First-principles data

According to PBE, ordered KSnAs0.5Sb0.5 (space group P3m1, trigonal) (under uniaxial strain of +1% in the [1-100] direction) (remark: doubtful: the gap is so narrow that the bands may be inverted) has an electron effective mass of 0.98 m_e.
At the PBE level, Ti3SnPb2O9 (space group P4/mmm, tetragonal) (remark: doubtful) shows an electron effective mass of 0.67 m_e.
At the LDA level, KO3Cl (space group Pnma, orthorhombic) (strained +4.5% in shear between [001] and [100]) (remark: doubtful) shows an electron effective mass of 3.64 m_e.
At the GLLB-SC level, ordered Sn0.2Si0.8 (space group Cm, monoclinic) ((010)-plane biaxial strain: +1%) shows an electron effective mass of 0.26 m_e.
According to LDA, ZnMg2S2Se (space group Cm, monoclinic) has an electron effective mass of 0.20 m_e.
According to PBEsol, gallium(III) phosphate (space group I-4, tetragonal) has an electron effective mass of 0.56 m_e.
At the r2SCAN level, Sc2TaVO8 (space group I-4) (-2% biaxial strain in the (001) plane) shows an electron effective mass of 3.38 m_e.
At the GLLB-SC level, magnesium metagermanate (space group C2/m, monoclinic) (under uniaxial strain of +1.5% in the [100] direction) shows an electron effective mass of 0.42 m_e.
At the PBEsol level, ordered ZnS0.5Se0.25Te0.25 (space group P3m1, trigonal) shows an electron effective mass of 0.12 m_e.
At the PBEsol level, CuLu3S3Te2 (space group P-62m, hexagonal) shows an electron effective mass of 0.89 m_e.
According to LDA, ilmenite CdSnO3 (space group R-3) (-1.5% uniaxial strain along [0001]) has an electron effective mass of 0.18 m_e.
At the PBEsol level, Sr2HfZrO6 (space group P4/mmm) (at 10 GPa) shows an electron effective mass of 0.46 m_e.